| Crystal | Space group | System | Theory | Remark | Result |
|---|---|---|---|---|---|
| L10 CdPd | - | - | RPBE + Boltzmann transport | the same calculation in r2SCAN missed its lab check | ρa(373 K), phonon-limited 6.38 μΩ cm; phonon-limited electrical resistivity along c at 373 K 3.20 μΩ cm; phonon-limited electrical resistivity at 373 K, averaged over directions 4.79 μΩ cm |
| LiPt | #187 | - | r²SCAN + Boltzmann transport | this method missed its lab check | ρa(373 K), phonon-limited 4.24 μΩ cm; phonon-limited electrical resistivity along c at 373 K 14.8 μΩ cm; phonon-limited electrical resistivity at 373 K, averaged over directions 5.56 μΩ cm |
| L11 PtCu | R-3m | - | RPBE + Boltzmann transport | the same calculation in r2SCAN missed its lab check | ρa(373 K), phonon-limited 4.13 μΩ cm; phonon-limited electrical resistivity along c at 373 K 6.35 μΩ cm; phonon-limited electrical resistivity at 373 K, averaged over directions 4.67 μΩ cm |
| Be2Re | #194 | - | r²SCAN + Boltzmann transport | this method missed its lab check | ρa(373 K), phonon-limited 22.7 μΩ cm; phonon-limited electrical resistivity along c at 373 K 15.6 μΩ cm; phonon-limited electrical resistivity at 373 K, averaged over directions 19.7 μΩ cm |
| D022 titanium trialuminide | - | TiAl3 prototype, Pearson symbol tI8 | PBEsol + Boltzmann transport | the same calculation in r2SCAN missed its lab check | ρa(373 K), phonon-limited 12.7 μΩ cm; phonon-limited electrical resistivity along c at 373 K 13.7 μΩ cm; phonon-limited electrical resistivity at 373 K, averaged over directions 13.0 μΩ cm |
| NiSi | Pmmn | with the a axis shorter than b | RPBE + Boltzmann transport | the same calculation in r2SCAN missed its lab check | ρa(373 K), phonon-limited 16.7 μΩ cm; ρb(373 K), phonon-limited 16.0 μΩ cm; phonon-limited electrical resistivity along c at 373 K 10.1 μΩ cm; phonon-limited electrical resistivity at 373 K, averaged over directions 13.5 μΩ cm |